r²SCAN+rVV10//rev-vdW-DF2 gives SiHCH3* on Si-terminated C54-TiSi2(111) (remark: the same calculation in rev-vdW-DF2 missed its lab check) a formation energy (against CH4(g), SiH4(g) and H2(g)) of -0.18 eV.

HSE06 on r²SCAN geometries predicts that an O atom (bonded to 3 Ga at 1.84 to 1.95 Å) (the higher in coupling of 2 such) in amorphous In-Ga mixed oxide with a molar In-to-Ga ratio of 1:5 (defect-free, quenched sample 2) (remark: such values missed their lab check; a learned potential made the glass) has a quadrupole coupling C_Q of ¹⁷O of 5.16 MHz.

hybrid DFT (HSE06) predicts that a Cu-on-Hf substitution in baddeleyite-type hafnium oxide (charge 0, spin 1/2, about C1 symmetry, nucleus: Cu with 4 O at 1.81 to 1.89 Å, part of the defect, 3.06 Å from the atom with the most spin) (remark: a lower, rearranged state exists) has a net spin on the atom (in its Voronoi cell) of -0.002 electrons and a net d spin on the atom (in its PAW sphere) of -0.001 electrons.

RPBE on r²SCAN geometries gives substitutional Mo on the Ta site in amorphous Ta50N32O18 (mean over sites) (remark: not checked against measurements; a learned potential made the glass; the electronic state varies in some hops; sites were chosen for an easy hop of the host's atom) a barrier to hop into a neighbouring Ta vacancy of 1.52 eV.

DFT (PBEsol) predicts that randomly placed interstitial B atoms in Al (aluminum) (Fm-3m) (5.8 per 100 lattice sites) has a typical distance from B to the nearest B of 4.00 Å, a typical distance from B to the nearest Al of 2.11 Å and a typical distance from Al to the nearest Al of 2.78 Å.

DFT (r2SCAN) gives one impact of a neutral 35 eV Ar atom on Si(100)-(2×1):F with one F per dimer Si atom (incident along the normal, on a line that passes 1.31 Å from Si 2.5 Å below the top and 0.63 Å from Si 3.9 Å below the top, slab at 0 K, at the moment of the greatest force on the projectile) (remark: not checked against measurements; one trajectory, not a mean) a potential energy (relative to the slab at rest and the projectile far away) of 18.33 eV.

LC-ωPBE-D3(BJ)/SMD//B3LYP-D4 with no outer waters gives the aqueous conversion of [VO(H2O2)(O2)(H2O)3]⁺ (distorted pentagonal bipyramidal, singlet, ligand bound by 2 O and 1 OH, protonated at O and coordinated O) to [V(O2)2(H2O)3]⁺ (pentagonal bipyramidal, singlet, ligand bound by 4 O) (balanced by liquid water; ligand, in any protonation state: peroxide) (remark: not checked against measurements) a standard Gibbs energy change at 25 °C of 15.6 kJ/mol.

harmonic transition-state theory on rev-vdW-DF2 predicts that the reaction Ni(PF3)4* → Ni(PF3)3* + PF3* on Al/Ni-terminated NiAl(110) precovered with 12.2 Al per nm² (1.64 nm² cell) (remark: this method missed its lab check on clean surfaces' barriers; may be too fast, as any rise to the separated fragments isn't counted) has a log10 of the forward rate constant in s⁻¹ (200 °C) of 2.4, a log10 of the forward rate constant in s⁻¹ (300 °C) of 4.2, a log10 of the forward rate constant in s⁻¹ (400 °C) of 5.5 and a log10 of the reaction probability per collision from the gas (300 °C) of -9.5.

transition-state theory on CCSD(T)//PBE0-D3(BJ) predicts that the gas-phase reaction In(OtBu) → In(OH) + Me2C=CH2 (remark: not checked against measurements) has a log10 of the high-pressure rate constant in s⁻¹ (200 °C) of -15.3, a log10 of the high-pressure rate constant in s⁻¹ (300 °C) of -10.1 and a log10 of the high-pressure rate constant in s⁻¹ (400 °C) of -6.5.

LC-ωPBE gives a Si dangling bond (backed by three O) near the interface of SiO2 on the polar faces of 4H-SiC (4.6 Å into the amorphous SiO2 from interface 1, the Si face, (0001), of 4H-SiC against SiO2, total charge 0, reaction: Si• + H2 → Si-H + H) (remark: one path at one site in one model; the same calculation in HSE06 missed its lab check) a forward barrier of 0.52 eV, a reverse barrier of 0.28 eV and a reaction energy (final less initial state) of 0.25 eV.

HSE06-D3(BJ)//r²SCAN+rVV10 predicts that the reaction Hf(OCH3)2* + 2 F* → Hf vacancy + HfF2(OCH3)2(g) at a top Hf atom (originally bonded to 6 F) on amorphous HfF4 (1.39 nm² cell) (remark: not checked against measurements; one site of one small amorphous model) has a desorption energy of the etch product of 3.39 eV.

hybrid DFT (HSE06) gives interstitial Cu in zinc-blende SiGe (an ordered alloy, charge 0, spin 1/2, about Td symmetry, nucleus: Ge with 4 Si at 2.40 Å, 4.81 Å from the atom with the most spin, mean of 4 alike) (remark: probably depends on the cell's size) a net spin on the atom (in its Voronoi cell) of 0.002 electrons, a net s spin on the atom (in its PAW sphere) of 0.002 electrons and a net p spin on the atom (in its PAW sphere) of -0.001 electrons.

transition-state theory on r²SCAN+rVV10 predicts that trimethylaluminium adsorbed on a full inhibitor layer of butanethiol (bound by BuSH → C4H9* + S* + ½ H2; 2.7 per nm²), less one molecule per cell, on clean (110) surface of tungsten (1.48 nm² cell, gas at 10 Pa) (remark: not checked against measurements; with estimated vibrations) has a log10 of the equilibrium fractional coverage by the intact molecule, ignoring reactions (250 °C) of 0.0.

rev-vdW-DF2 predicts that the reaction SiH2F* → SiHF* + H* on Si-terminated PtSi(011) (axes b < a < c) has a Si-H distance in the transition state (breaking bond) of 1.84 Å, a magnitude of the transition state's imaginary frequency (rigid slab) of 40 cm-1, a net Bader charge on the adsorbate in the transition state of -0.02 e and a zero-point correction to the forward barrier of -0.05 eV.

r²SCAN+rVV10 gives the reaction SiH2Cl2(g) → SiHCl2* + H* (dissociative adsorption) at the two atoms of one dimer (bare Ge and bare Ge) on clean Ge(001)-2×1, strained by +1.5% in its plane (2.64 nm² cell) a length of the new Si-Ge bond in the product of 2.36 Å and a length of the new H-Ge bond in the product of 1.54 Å.

PBE0-D3(BJ)//ωB97X-D3(BJ) gives the capture of a free electron by vapor-phase LaCl2(NCO) with dissociation to LaCl2⁻ + NCO (remark: not checked against measurements) a thermochemical threshold energy at 0 K of 4.04 eV.

r²SCAN+rVV10 gives a single Au atom on unsupported monolayer hexagonal BN with a six-atom ring hole passivated by 6 H, one per rim atom (where it lands) a Bader charge of Au of -0.11 e, a Hirshfeld moment of Au of 0.73 μB, a net spin moment of 1 μB, a shortest Au-H distance of 1.88 Å and a shortest Au-B distance of 2.31 Å.

r²SCAN ΔSCF on r²SCAN+rVV10 geometries gives a Hf atom (bonded to 4 Cl, and to F of the surface) of intact adsorbed HfCl4 on F-terminated α-cristobalite SiO2(101) (4.9 F/nm²) (coverage 0.61 per nm²) (remark: its lab check passed, but had no case like this; its calibration, in a metal, may not carry over; less sure for a transition metal in a compound) a core-level Hf 4f7/2 binding energy (from the vacuum level of the adsorbate-free surface, calibrated to one measured line) of 23.68 eV.

scalar-relativistic r²SCAN gives the Ne–Rh pair (neutral atoms, isolated) (lowest electronic state found, positive if the Rh end is positive) a dipole moment (0.5 Å apart) of 0.46 D, a dipole moment (0.6 Å apart) of 0.26 D, a dipole moment (0.7 Å apart) of -1.31 D, a dipole moment (0.8 Å apart) of -2.54 D, a dipole moment (0.9 Å apart) of -3.33 D and a dipole moment (1 Å apart) of -3.55 D.

rev-vdW-DF2 predicts that the reaction of adsorbed HCl with adsorbed O to give adsorbed OH and adsorbed Cl on the (111) surface of Al3Sc terminated by both Al and Sc (remark: not checked against measurements) has a reaction energy (each species adsorbed separately) of -0.70 eV.

DFT (r2SCAN) predicts that interstitial N in bixbyite In2O3 (Ia-3) (in its lowest form at each charge) (remark: not checked against measurements) has a relaxation volume (charge +3, Fermi level at the valence band top) of 17.5 Å³, a relaxation volume (charge +3, Fermi level at the conduction band bottom) of 33.7 Å³, a slope of the formation energy with tensile biaxial strain in the (001) plane (charge +3, Fermi level at the valence band top, minimum over orientations) of -225 meV/%, a slope of the formation energy with tensile biaxial strain in the (001) plane (charge +3, Fermi level at the valence band top, maximum over orientations) of -139 meV/%, a slope of the formation energy with tensile strain under uniaxial stress along [110] (charge +3, Fermi level at the valence band top, minimum over orientations) of -77 meV/% and a slope of the formation energy with tensile strain under uniaxial stress along [110] (charge +3, Fermi level at the valence band top, maximum over orientations) of -39 meV/%.

r²SCAN-D4//ωB97X-D3(BJ) predicts that gaseous HfOBr (name: bromooxohafnium) (remark: not checked against measurements) has a vertical ionization energy of 7.75 eV, an adiabatic ionization energy of 7.62 eV, a vertical electron affinity of 1.63 eV, an adiabatic electron affinity of 1.67 eV and an anion vertical detachment energy of 1.79 eV.

HSE06//r²SCAN+rVV10 predicts that an isolated Ag adatom on single-layer MoS2 (remark: the same calculation in r2SCAN+rVV10 missed its lab check on barriers) has a hopping diffusion barrier in the easiest direction of 0.048 eV.

optB88-vdW//rev-vdW-DF2 predicts that the CH2NC* → CHNC* + H* step on the Si-terminated IrSi(011) slab (axes b < a < c) (remark: the same calculation in rev-vdW-DF2 missed its lab check) has an activation barrier from the adsorbed reactant of 1.15 eV.